First-principles data

adsorbate-free Co (0001) facet, F atom (in F4W; bonded to W, and to Co of the surface; one of 2 alike) of the adsorbed product of the step WF5* → WF4* + F* (earlier: WF6 dissociates at its bond to F), adsorbed at a surface density of 1.19 × 10¹⁴ per cm²
functional: r2SCAN ΔSCF on r2SCAN+rVV10 geometries
remark: its lab check passed, but had no case like this; the product may have lower forms
F 1s core-level binding energy relative to E_F (calibrated against one experimental peak): 684.63 eV

Te1 Zn1 (F-43m, no. 216), nickel incorporated on the zinc sublattice (Ni_Zn), lowest-energy configuration for each charge state
functional: HSE06
remark: not checked against measurements
defect level E(0/-1) − E_v, hydrostatic strain with ΔV/V₀ = -1.5%: 1.009 eV
defect level E(0/-1) − E_v, hydrostatic strain with ΔV/V₀ = +1.5%: 1.050 eV
(0/-1) transition level above the valence band maximum under -2% biaxial (001) in-plane strain, for the lowest-energy orientation: 0.954 eV
(0/-1) transition level above the valence band maximum under +2% biaxial (001) in-plane strain, for the lowest-energy orientation: 0.966 eV
CTL (0/-1) from the valence band edge at -1% strain, [110] uniaxial loading, most favourable orientation: 0.979 eV
CTL (0/-1) from the valence band edge at +1% strain, [110] uniaxial loading, most favourable orientation: 1.025 eV

TiN(111), with a full layer of NH in the places of the next N, Al atom (in C4H10AlO; bonded to O and C, and to 2 N of the surface) of the adsorbed product of the step N-H* + AlMe2(OiPr) → N-AlMe(OiPr)* + CH4, coverage 1.08 per nm²
functional: PBEsol ΔSCF on r2SCAN+rVV10 geometries
remark: its lab check passed, but had no case like this; an idealized termination; its calibration, in a metal, may not carry over; the product may have lower forms; the hole is probably overscreened in this small cell
Al 2p3/2 core-level binding energy relative to E_F (calibrated against one experimental peak): 73.23 eV

bare Rh(111), Ga atom (in a molecule with no bond to the surface; bonded to 3 C) of intact adsorbed GaEt3, coverage 1.01 per nm²
functional: r2SCAN on r2SCAN+rVV10 geometries
remark: at best metastable, as a reacted form is lower
Bader charge on Ga in the ground state: 1.22 e

amorphous InGaO_x (In/Ga = 2/1), In atom (bonded to 5 O; to 6 O without the defect; 2.18 Å from the defect) at an O vacancy with one H 2.8 Å away (charge -1; as H on metal; the missing O was bonded to 2 In and 2 Ga; the metals nearest to the vacant site are In at 1.8 Å, Ga at 1.9 Å, In at 2.2 Å, Ga at 2.5 Å and Ga at 3.6 Å)
functional: HSE06 on r2SCAN geometries
remark: such values missed their lab check, which had only other elements; a learned potential made the glass; metals trap two of the electrons, and in HSE06 such forms are almost never as stable as charge +1; includes a lasting rearrangement of the glass; the sign means little, as η is near 1
¹¹⁵In nuclear quadrupole coupling constant (C_Q): -191 MHz

reaction Al(CH3CH(CH2)CH3)3Cl* + ZrCp2Cl* → Zr(CH3CH(CH2)CH3)Cp2Cl* + Al(CH3CH(CH2)CH3)2Cl* on Al-terminated D023-ZrAl3(110)
functional: harmonic transition-state theory on optB88-vdW//rev-vdW-DF2
remark: the same calculation in rev-vdW-DF2 missed its lab check on barriers; a much lower path may exist; only an estimate, as no saddle converged
log₁₀(k_1/s⁻¹), forward step, per site with θ = 1 for each adsorbed reactant, T = 200 °C: -5.8
log₁₀(k_1/s⁻¹), forward step, per site with θ = 1 for each adsorbed reactant, T = 300 °C: -2.6
log₁₀(k_1/s⁻¹), forward step, per site with θ = 1 for each adsorbed reactant, T = 400 °C: -0.3
common logarithm of the rate constant of the back reaction in s⁻¹ per site, at 300 °C and unit coverages: 0.7

amorphous InZnO_x (In/Zn = 2/1), O atom (neighbours In at 2.07 Å (which has 5 O), In at 2.10 Å (5 O), In at 2.13 Å (5 O); 2.63 Å from the defect) at an O vacancy (charge 0; the missing O was bonded to 3 In and 1 Zn; nearest metals In at 1.6 Å, In at 2.1 Å, In at 2.4 Å, Zn at 2.7 Å and In at 3.7 Å)
functional: r²SCAN
remark: not checked against measurements; a learned potential made the glass; it may ionize in a larger cell; with the core hole its sign may differ
initial-state O 1s binding energy relative to the average for oxygen in the defect-free film: 0.03 eV
O 1s binding energy shift in the initial-state approximation, relative to the same atom without the defect: 0.33 eV

hydroxylated m-HfO₂(-111) with 2.3 terminal and 2.3 bridging OH groups per nm², band of the O-H stretch of OH bonded to two Hf (2 modes per cell) at the reacting site before the step O-H* + RuCp2 → O-Ru(C5H5)* + CpH, A_cell = 1.3 nm²
functional: rev-vdW-DF2
remark: not checked against measurements
surface-normal component of the infrared intensity per cell: 15 km/mol

amorphous InZnO_x (In/Zn = 1/2), O atom (neighbours Zn at 1.96 Å (which has 4 O), Zn at 1.99 Å (4 O), In at 2.20 Å (5 O), In at 2.26 Å (6 O)), melt-quench model no. 2, without defects, 1 eV smearing, energy calibration from the experimental ZnO peak position
functional: r2SCAN with a full core hole
remark: such values missed their lab check; a learned potential made the glass
O K-edge absorption onset at a cross section of 0.25 Mb: 531.68 eV
normalized first moment of the O K-edge XAS spectrum over 528–548 eV: 538.26 eV
oxygen K-edge absorption peak energy (1st of 3 peaks): 533.4 eV
O K-edge XAS peak position (peak 2 of 3): 540.7 eV
O K-edge XAS peak energy E_peak (3rd of 3): 543.7 eV

added P atom in a-TaC, atom relaxed after insertion at the largest voids, unweighted mean over sites
functional: PBEsol on r2SCAN geometries
remark: not checked against measurements; a learned potential made the glass; the glass settled further at some sites
E_sol (ref. bulk P): -0.35 eV

beta-Si₃N₄, silicon-on-nitrogen antisite complexed with aluminum incorporated on the silicon sublattice (Si_N–Al_Si), at the N site with 3 Si neighbors (average distance 1.73 Å), spin moment 1 μB in the +3 charge state and 0 μB in the +2 charge state, with the +2 charge state in a metastable structure
functional: DD-r2SCAN
remark: one charge is never the lowest (negative U); such values missed their lab check
vertical emission energy for radiative electron capture at charge state +3: 4.39 eV
vertical optical ionization energy, electron to the conduction band, initial charge state +2: 6.91 eV
vertical absorption energy for exciting a valence band electron to the defect at charge +3: 2.56 eV

Ta-doped Zn₂SnO₄ (P₄₁₂₂), 6.25% Ta_Zn, 1.5×10²¹ cm⁻³, charge-neutral periodic doping, site bonded to 6 oxygen atoms, cell fixed to the undoped r2SCAN lattice, dopant site symmetry 1, no spin-orbit interaction
functional: HSE06 on r2SCAN geometries
remark: not checked against measurements
calculated band center of the lowest spin-minority impurity band in the band gap, measured from the valence band maximum: 0.12 eV
calculated E_min(IB, minority spin) − E_VBM for the lowest in-gap impurity band: 0.03 eV
calculated lowest minority-spin in-gap IB top above the VBM: 0.23 eV
occupancy of the lowest minority-spin impurity band in the band gap: 100 %
localisation on the Ta atom of the lowest minority-spin in-gap impurity band: 1 %
contribution of the neighbors of Ta to the lowest minority-spin impurity band in the gap: 11 %

monoclinic ZrO2 (P21/c), Mg on Zr's site, net spin 0 μB at charge 0 and 1 μB at charge -1
functional: DD-r2SCAN
remark: one charge is never the lowest (negative U)
mass-weighted atomic displacement between the relaxed 0 and -1 charge states: 5.26 amu^½ Å
largest shift in atomic position between the relaxed 0 and -1 charge states: 0.82 Å

HF-covered rutile SnO₂(110) (2.3 HF/nm², initially bare), removal of one surface atom as H2O(g), A = 1.29 nm² per surface cell
functional: RPBE//r2SCAN+rVV10
remark: not checked against measurements; an upper bound; sensitive to the slab's thickness
lowest removal energy found among the sites, with any ligands supplied by the surface: 2.77 eV

a-InGaZnO (In:Ga:Zn = 3:1:1), In atom (bonded to 6 O; 2.94 Å from the defect) at an O vacancy (charge 0; the missing O was bonded to 2 In and 1 Ga; nearest metals In at 1.4 Å, Ga at 1.8 Å, In at 2.9 Å, In at 3.3 Å and Zn at 3.5 Å)
functional: HSE06 on r2SCAN geometries
remark: such values missed their lab check, which had only other elements; a learned potential made the glass; includes a lasting rearrangement of the glass
¹¹⁵In nuclear quadrupole coupling constant (C_Q): 198 MHz

amorphous InGaO_x (In/Ga = 1/2), In atom (bonded to 5 O; 3.91 Å from the defect) at an O vacancy holding one H (charge +1; as H on metal; the missing O was bonded to 1 In and 2 Ga; nearest metals Ga at 1.7 Å, In at 2.0 Å, Ga at 2.6 Å, Ga at 3.3 Å and In at 3.4 Å)
functional: LAK on r2SCAN geometries
remark: such values missed their lab check, which had only other elements; a learned potential made the glass
¹¹⁵In nuclear quadrupole coupling constant (C_Q): -111 MHz

bare W(110), reaction ZnEt* → Zn* + Et* (further dissociation; following ZnEt2 → ZnEt* + Et*; the grafted Zn is bonded to three W of the surface), 1.13 nm² cell
functional: rev-vdW-DF2//r2SCAN+rVV10
remark: not checked against measurements; the saddle may be that of another motion
E_act: 0.35 eV
reverse activation energy: 0.38 eV

B4 ZnO, tellurium incorporated on the oxygen sublattice (Te_O), charge +1, spin 1/2, about C1 symmetry, nucleus: O with 4 Zn at 1.94 to 2.00 Å, 3.21 Å from the atom with the most spin
functional: HSE06
¹⁷O A-tensor eigenvalue of smallest magnitude: -8.61 MHz
¹⁷O HFC principal value A_ii (second largest in magnitude): -8.71 MHz
oxygen-17 hyperfine interaction tensor eigenvalue farthest from zero: -38.2 MHz
A_iso^core(¹⁷O): 8.30 MHz

MoSi2 (I4/mmm), K migration by the vacancy mechanism, on Si's site, paired with a vacancy of Si
functional: r²SCAN
remark: not checked against measurements; may not be converged with the cell's size
solute–vacancy binding energy (positive = attractive): 1.21 eV

shorted thin-film capacitor of wurtzite-structured Ga₀.₆₇Sc₀.₃₃N(0001) with Ru-terminated RuAl(001) as top and bottom electrodes, 8 cation layers, chemically ordered alloy with zigzag chains of the minority cation, CsCl-structured RuAl strained to fit the film, single ferroelectric domain
functional: RPBE on r2SCAN+rVV10 geometries
remark: not checked against measurements; an interface reacted
out-of-plane E-field in the film (negative if depolarizing): -2.9 MV/cm

bare (0001) surface of θ-TaN ending in an Ta layer, ordered monolayer of the thiol C12H26S (R-SH → RS* + ½ H2, R = dodecyl), surface density 5.38 molecules per nm², 2 in each cell
functional: rev-vdW-DF2
remark: not checked against measurements; the uncoated surface has a lower, rebuilt form
ΔE_rxn per molecule (vs uncoated surface + gas, negative if favourable): -3.58 eV
grafting energy per unit area from the vapour onto the ungrafted surface (negative = favourable): -19.3 eV/nm²

amorphous In-Ga-Zn oxide (In:Ga:Zn = 3:2:1), O atom (bonded to 1 In and 2 Ga at 1.86 to 2.21 Å), defect-free, quenched sample 4
functional: r²SCAN
remark: such values missed their lab check; a learned potential made the glass
electric quadrupole coupling constant C_Q of the O-17 nucleus: 5.17 MHz
EFG asymmetry parameter η: 0.25

gas-phase ligand exchange Pt(MeCp)(CH3)3 + SiH(CH3)3 → PtH(MeCp)(CH3)2 + Si(CH3)4
functional: ωB97X-D3(BJ)
entropy of activation at 298 K with respect to the free reactants (singlet channel, 1 bar standard state): -208.6 J/(mol K)
ΔE_ZPE (singlet TS minus separated reactants): 6.9 kJ/mol

O dangling bond (backed by one Si) with added F near the interface of SiO2 on the polar faces of 4H-SiC, depth 3.3 Å from interface 1 into amorphous SiO₂, 4H-SiC Si face (0001)
functional: HSE06
remark: one site in one model; a lower structure may be missing; the passivant doesn't stay bonded at the defect; the defect moves or rebonds away from this site; its depth differs with its charge; this method missed its lab check
ε(+1/-1) − E_VBM, 4H-SiC: 1.35 eV
ε(-1/-2) − E_VBM, 4H-SiC: 2.95 eV

homogeneous gas reaction in which AlH₂Cl and BH₃ swap ligands to yield AlH₃ and BH₂Cl
functional: collision-limit rate theory on PBE0-D3(BJ)//ωB97X-D3(BJ)
remark: not checked against measurements; no saddle was found, and the real rate may be far lower; the pair may be trapped as a complex
log10 of an upper bound on the high-pressure-limit rate coefficient in cm³ molecule⁻¹ s⁻¹ at 100 °C: -17.7
log10 of an upper bound on the high-pressure-limit rate coefficient in cm³ molecule⁻¹ s⁻¹ at 200 °C: -15.9
log10 of an upper bound on the high-pressure-limit rate coefficient in cm³ molecule⁻¹ s⁻¹ at 300 °C: -14.7
log10 of an upper bound on the high-pressure-limit rate coefficient in cm³ molecule⁻¹ s⁻¹ at 400 °C: -13.8

amorphous GaZnO_x (Ga/Zn = 1/1), Zn atom (bonded to 4 O; 2.49 Å from the defect) at interstitial H (charge -1; as a hydroxyl; nearest metals Zn at 2.4 Å, Zn at 2.4 Å, Zn at 2.5 Å, Zn at 2.6 Å and Ga at 2.7 Å)
functional: r²SCAN
remark: not checked against measurements; a learned potential made the glass; metals trap two of the electrons; includes a lasting rearrangement of the glass; without the cell's charged background, about 0.2 eV higher per unit of positive charge; with the core hole its sign may differ
initial-state Zn 1s binding energy relative to the average for zinc in the defect-free film: -0.79 eV
Zn 1s binding energy shift in the initial-state approximation, relative to the same atom without the defect: -0.29 eV

[Sn(C₃H₂O₄)(OH)₃(H₂O)]- (solvent: water), octahedral, singlet, ligand bound by 2 carboxyl O; ligand, in any protonation state: malonate
functional: B3LYP-D4/C-PCM with 12 explicit outer waters
⟨r(Sn–O_carboxyl)⟩: 2.125 Å
mean Sn–O(hydroxido) bond length: 2.037 Å
mean tin–oxygen distance for inner-sphere water ligands: 2.182 Å
H-bond count with outer waters (solute as donor): 4
total number of HBs accepted from the outer solvating waters: 8

vacancy on a Mo site near the interface of amorphous HfO₂ on monolayer MoS₂, 3.0 Å inside the 1L-MoS₂ from interface 1, site with 6 bonds to S
functional: TASK
remark: one site in one model; the carrier is trapped on other atoms nearby; not converged with the cell's size; the same calculation in HSE06 missed its lab check
effective correlation energy U_eff at charge state -2: 0.70 eV

bond scission in SiH₃SiH* to give SiH₃* and SiH* on NiSi(010) with a mixed Ni–Si termination (axis convention b < a < c)
functional: rev-vdW-DF2
remark: the saddle has no imaginary mode on a rigid slab; the saddle is mainly another motion than the bond's breaking
Si–Si distance at the transition state (breaking bond): 2.40 Å
Q_ads^TS (Bader, net): 0.04 e
ZPE correction to the forward barrier: -0.02 eV

gas-phase IrCl₃ + SiH₂Cl₂ ligand-exchange product complex before dissociation into IrHCl₂ and SiHCl₃, triplet spin state
functional: ωB97X-D3(BJ)
iridium–chlorine distance for the bond that the reaction cleaves: 2.75 Å
iridium-chlorine bond order from Mayer analysis for the bond that the reaction breaks: 0.14
silicon–hydrogen distance for the bond that the reaction cleaves: 4.50 Å
silicon-hydrogen bond order from Mayer analysis for the bond that the reaction breaks: 0.00
Ir-H bond distance (bond that forms during the reaction): 1.54 Å
Ir–H Mayer BO (bond made in the reaction): 0.95

Al1 Mo3 (Pm-3n, no. 223), vanadium incorporated on the molybdenum sublattice
functional: PBEsol on r2SCAN geometries
remark: not checked against measurements
V impurity formation energy, referenced to bulk V and bulk Mo: -0.14 eV

a-InGaZnO (In:Ga:Zn = 2:3:1), O atom (bonded to 2 In, 1 Ga and 1 Zn; 3.01 Å from the defect) at an O vacancy (charge 0; the missing O was bonded to 2 In and 2 Ga; nearest metals Ga at 1.6 Å, In at 1.8 Å, In at 2.5 Å, Ga at 2.8 Å and Zn at 2.9 Å)
functional: r²SCAN
remark: such values missed their lab check; a learned potential made the glass; the sign means little, as η is near 1
electric quadrupole coupling constant C_Q of the O-17 nucleus: -2.31 MHz
EFG asymmetry parameter η: 0.97